Sulfur on the nitrogen site (next to 1 Hf, 3 Nb and 2 Zr) in HfZrNb$_2$N$_4$ (space group No. 2) (substituted fraction x = 1/16) was studied in r2SCAN meta-GGA, where its lattice constant a equals 3.208 Å, its lattice parameter b equals 5.556 Å, its unit-cell edge length c equals 5.562 Å and its relative change in volume per atom equals 3.129 %. Pt$_2$SeS (space group No. 77) was studied in B3PW91 (remark: doubtful: it includes the strain energy of another functional's geometry), where its PtS–PtSe mixing energy (P42/m endmembers as reference) equals 31.76 meV/atom. Sulfur on the oxygen site in double perovskite Sr$_2$AlTaO$_6$ (space group No. 225) (substituted fraction x = 1/24) was studied in SCAN0, where its theoretical widest band gap in the vicinity of the Fermi level equals 5.567 eV and its theoretical energy separation between the highest filled and lowest empty states equals 5.567 eV. Within HSE06 hybrid DFT, SrPtGa (space group No. 187) is found to have a theoretical band gap of 0.00 eV. La3In2Ga2 (space group C2/m) was studied in r2SCAN+SOC, where its enthalpy of formation equals -0.69 eV atom⁻¹. Within SevenNet-l3i5 (machine-learned potential), Sc$_2$FeC$_2$ (space group No. 12) is found to have a lowest zone-center optical phonon frequency (negative if imaginary) of 106.8 cm⁻¹. TiPd$_2$Sn (space group No. 139) was studied in r2SCAN+D3(BJ)-ATM, where its enthalpy of formation equals -0.64 eV atom⁻¹. Within MACE-MPA-0 (machine-learned potential), tin on the antimony site in Hf$_4$AlC$_2$Sb (space group No. 187) (substituted fraction x = 1/4) is found to have a ΔE$_{sub}$ of -0.07 eV. Within r2SCAN meta-GGA, Mg$_6$Zr$_3$Sc$_5$ (space group No. 38) is found to have an average bond length from Sc to its 12 closest atoms of 3.209 Å. the YCu$_2$Zn(100) surface (space group No. 62) (3.4 Å slab) was studied in DFT (PBEsol) (remark: doubtful), where its density of states within about 0.2 eV of the Fermi energy equals 0.629 states/eV per atom. Within HSE06 hybrid DFT, a neutral lead vacancy (site 3 of 4) in Pb$_7$SnSe$_8$ (space group No. 2) (periodic cell with 32 atoms) is found to have a theoretical widest band gap in the vicinity of the Fermi level of 0.702 eV and a theoretical energy separation between the highest filled and lowest empty states of 0.702 eV. The point defect S_O (3-fold site) in TmC3O6H3 (space group R3m) (dopant: S, 16.7%) was studied in SOGGA, where its density of states within about 0.4 eV of the Fermi energy equals 0.469 states/eV per atom, its spin polarization near the Fermi level equals -84.49 %, its net spin magnetisation per cell equals 2 μB and its maximum site-projected spin moment equals 1.730 μB. Within r2SCAN meta-GGA, hafnium on the titanium site in Ti$_2$Co$_3$Si (space group No. 194) (substituted fraction x = 1/12) is found to have a ΔE$_{sub}$ of -0.03 eV. The (11-20) surface of PdTe (space group R3m) (22.1 Å film) was studied in r2SCAN+rVV10 (remark: doubtful: it includes the strain energy of another functional's geometry), where its γ$_{surf}$ equals 0.66 J m⁻². A neutral thorium vacancy in ThFe$_2$Ge$_2$ (space group No. 139) (periodic cell with 25 atoms) was studied in r2SCAN meta-GGA, where its density of states within about 0.4 eV of the Fermi energy equals 0.844 states/eV per atom. The (110) surface of Rb3As2 (space group C2/c) (6.3 Å film) was studied in HISS (remark: doubtful: it includes the strain energy of another functional's geometry), where its γ$_{surf}$ equals 0.09 J m⁻². Within DFT (PBEsol), the Nb$_2$WTiO$_8$(100) surface (space group No. 65) (10.2 Å slab) is found to have an electron work function of 4.05 eV. Within WC, W5Ag (space group Cmmm) is found to have a density of states within about 0.2 eV of the Fermi energy of 0.886 states/eV per atom. Within DFT-LDA, a (100) surface slab of CaCuP$_2$ (thickness: approx. 10 Å, indexing: ordered cell) (remark: doubtful) is found to have a density of states within about 0.2 eV of the Fermi energy of 0.331 states/eV per atom. Gallium on the mercury site (site 3 of 3) in Hg$_3$Zn$_5$S$_6$Se$_2$ (space group No. 156) (substituted fraction x = 1/9) was studied in HSE06 hybrid DFT, where its theoretical widest band gap in the vicinity of the Fermi level equals 0.214 eV and its theoretical energy separation between the highest filled and lowest empty states equals 0.000 eV. InGa$_3$As$_4$ (space group No. 6) was studied in BEEF-vdW, where its theoretical energy separation between the highest filled and lowest empty states equals 0.000 eV. Within HSE06 hybrid DFT, the Ni$_5$Al$_3$(100) surface (space group No. 55) (12.4 Å slab) is found to have a theoretical band gap of 0.00 eV. Ta$_2$FeIr$_2$NiZn$_2$ (space group No. 115) was studied in DFT (PBEsol), where its lattice constant a equals 4.001 Å and its unit-cell edge length c equals 6.859 Å. Ti$_4$C$_2$AsP (space group No. 187) was studied in r2SCAN+D3(BJ), where its density of states within about 0.4 eV of the Fermi energy equals 0.509 states/eV per atom.